With r2SCAN+DMFT at 600 K with a fixed double counting and with a U on the anions, we obtain for Ni2 O9 V4 (Cc, #9) (double counting: fixed, kelvin: 600, wavelength: 633) (remark: as a metal, which may be false) a DMFT reflectance at 633 nm of 12 %.
With PBEsol+DMFT at 600 K with no U on the anions and a fixed double counting, we obtain for Fe11 O12 (P-1, #2) (double counting: fixed, bands: pbesol, kelvin: 600, wavelength: 633) (remark: as a metal, which may be false) a DMFT reflectance at 633 nm of 25 %, a DMFT optical conductivity integrated up to 0.5 eV, normalized to the band-structure value of 11 %, a fraction of incident solar energy absorbed by the flat metal surface in DMFT of 73 % and a daylight transmittance of a 10 nm film of the metal from dynamical mean-field theory of 60 %.